Simulation summary

Be2YN2Br in P-6m2 by TPSS (remark: doubtful) => density of states within about 0.4 eV of the Fermi level 0.240 states/eV per atom
ordered InGa0.5Al0.5O3 in P-6m2, neutral point defect V_{In}, 30-atom host supercell by DFT-PBEsol => mean outward shift of the defect site's first shell of neighbours 0.241 Å, largest shift of a host atom 0.262 Å
VNbCN in P3m1 by DFT-PBEsol (remark: without LO-TO splitting) => highest zone-center phonon frequency 701 cm⁻¹
Pd4Se5S3 in R3 by DFT-r2SCAN => formation energy -0.27 eV per atom
PbBr2 in Cmce by DFT (LDA) => calculated band gap 2.22 eV [experimental value: PbBr2 (Pnma): band gap = 4.23 eV (from exciton spectrum)]
ordered Hg0.5Zn0.5Se(11-20) surface in R3m, film 10.4 angstroms in thickness by WC => ionization potential 5.46 eV
Ga2AlAs3 in P3m1, (0001) biaxial strain ε = +3% (a {111} plane of the underlying cubic structure) by DFT-HSE06 => calculated widest gap near the Fermi level 0.990 eV, calculated gap between filled and empty levels 0.990 eV
ZrWC2(11-20) surface in P-6m2, film 7.6 angstroms in thickness by DFT-PBEsol => mean distance to the nearest neighbour 2.109 Å, distance between the film's outermost nuclei 6.367 Å, shortest distance between two atoms 1.979 Å
W2HfMoS4Se4 in Pm by r²SCAN+D3(BJ) (remark: doubtful) => density of states within about 0.4 eV of the Fermi level 0.290 states/eV per atom
orthorhombic CaCl2 in Pnnm, (010) surface, 19.2 Å film by DFT-r2SCAN => ionization potential 8.14 eV
monoclinic InSe in C2/m, sheet, 2L by PBE+D3 => hole mass (harmonic mean over directions) 4.663 m_e
TaP in I41md by PET-MAD-S 1.6 (machine-learned potential) => shear modulus (Hill average) 98.33 GPa, Young's modulus (Hill average) 247.2 GPa, Poisson's ratio (Hill average) 0.257, longitudinal speed of sound in a polycrystal 5.175 km/s, transverse speed of sound in a polycrystal 2.960 km/s, elastic Debye temperature 391.2 K
cubic CdSe(110) surface in F-43m, film 12.9 angstroms in thickness by BLYP+D3(BJ) => electron affinity 4.22 eV [experimental value: CdSe (hexagonal, P63mc): electron affinity = 4.95 eV]
TiNiSi2, (100) film, about 8 Å thick, orientation given in the ordered crystal's axes, with niobium in place of the outermost titanium by DFT-PBE => work function 4.36 eV
Ag6InSn in P4/mmm, neutral point defect V_{In}, 32-atom host supercell by DFT-PBEsol => density of states within about 0.4 eV of the Fermi level 0.314 states/eV per atom
ZrS2, sheet by DFT-PBE => electron affinity 5.31 eV
ordered W0.25Mo0.75Se1.25Te0.75 in P3m1, neutral point defect H_{i}, 36-atom host supercell by rev-vdW-DF2 => largest shift of a host atom 0.082 Å
SiC in P3m1, point defect B_{C} (site 3 of 5), site fraction 1/20 by PET-OMat-S (machine-learned potential) => substitution energy 2.06 eV
LiBaBi in P-6m2 by DFT-PBE (remark: doubtful: it includes the strain energy of another functional's geometry) => formation energy -0.79 eV per atom
Ca2TiMn2O8 in C2/m by DFT-PBEsol => volume 11.6 Å³ per atom
CaZrSi2(010) surface in Amm2, film 10.2 angstroms in thickness by DFT-PBE => mean distance to the nearest neighbour 2.640 Å, distance between the film's outermost nuclei 8.845 Å, shortest distance between two atoms 2.394 Å
WOs2Al in Fm-3m, point defect Pb_{Al}, site fraction 1/8 by DFT-PBE (remark: doubtful) => density of states within about 0.4 eV of the Fermi level 0.652 states/eV per atom
VSe2 in P-3m1, sheet, 2 layers by r²SCAN+D3(BJ) => cleavage energy 0.48 J/m²
TlGaTe2 in I4/mcm by DFT-r2SCAN => shear modulus (Hill average) 13.59 GPa, Young's modulus (Hill average) 34.42 GPa, elastic constant C11 36.01 GPa, elastic constant C12 16.97 GPa, elastic constant C13 13.42 GPa, elastic constant C33 66.49 GPa
Ge5Si2C5 in Pm by DFT-r2SCAN => density of states within about 0.4 eV of the Fermi level 0.050 states/eV per atom
BaClBr in P4/nmm by DFT-PBE => lattice constant a 4.930 Å, lattice constant c 8.218 Å, density 4.202 g/cm³, mean distance to the nearest neighbour 3.182 Å, shortest distance between two atoms 3.121 Å [experimental value: BaClBr (Pnma): density = 4.5 g/cm³ (Eu-doped)]
ordered Mg0.8Zn0.2O(110) surface in I4/m, film 14.2 angstroms in thickness by DFT-PBEsol => mean distance to the nearest neighbour 2.042 Å, distance between the film's outermost nuclei 13.35 Å, shortest distance between two atoms 1.941 Å
NbWSi4 in C2/m, under -3% of biaxial strain in the (001) plane ({101} on the underlying tetragonal axes) by DFT-PBEsol => lattice constant a 8.355 Å, lattice constant b 3.131 Å, lattice constant c 6.591 Å
PdNiSi2(110) surface in Pmm2, film 4.6 angstroms in thickness by DFT (LDA) => work function 5.01 eV
NiS in P42/mmc, (101) surface, 8.5 Å film by DFT-PBEsol => electron affinity 5.17 eV
Al4Hf2C5 in R-3m, point defect N_{C} (next to 6 Hf), with 6.67% nitrogen by DFT-PBEsol => density of states within about 0.4 eV of the Fermi level 0.129 states/eV per atom
KO3Br in R3m by DFT-PBEsol => lattice constant a 5.924 Å, lattice constant c 8.278 Å, density 3.307 g/cm³, mean distance to the nearest neighbour 1.908 Å, shortest distance between two atoms 1.675 Å [experimental value: a = 6.014, c = 8.156 Å, density = 3.24 g/cm³]